{"formula": "[In(C6H5O7)(OH)(H2O)2]⁻ dissolved in water", "case": "octahedral, singlet, ligand bound by 1 alcohol OH and 2 carboxyl O, protonated at coordinated alcohol O; ligand, in any protonation state: citrate", "xc": "B3LYP-D4/C-PCM with 12 explicit outer waters", "mean bond length from In to the ligand's carboxyl O [Å]": 2.198, "mean bond length from In to the ligand's alcohol OH [Å]": 2.243, "mean bond length from In to hydroxide [Å]": 2.086, "mean bond length from In to water [Å]": 2.202, "number of hydrogen bonds donated to the outer waters": 4, "number of hydrogen bonds accepted from the outer waters": 10}
{"formula": "[In(C2H3O2)2(H2O)4]⁺(aq)", "case": "octahedral, singlet, ligand bound by 2 carboxyl O; ligand, in any protonation state: acetate", "xc": "B3LYP-D4/C-PCM with 12 explicit outer waters", "mean bond length from In to the ligand's carboxyl O [Å]": 2.175, "mean bond length from In to water [Å]": 2.204, "number of hydrogen bonds donated to the outer waters": 6, "number of hydrogen bonds accepted from the outer waters": 4}